orthorhombic Tm(OH)$_{2}$Cl in Pnma; r2SCAN+rVV10; single-axis rms displacement u$_{rms}$ (Tm, 0 K): 0.032 angstrom; single-axis rms displacement u$_{rms}$ (O, 0 K): 0.056 angstrom; single-axis rms displacement u$_{rms}$ (H, 0 K): 0.137 angstrom; single-axis rms displacement u$_{rms}$ (Cl, 0 K): 0.055 angstrom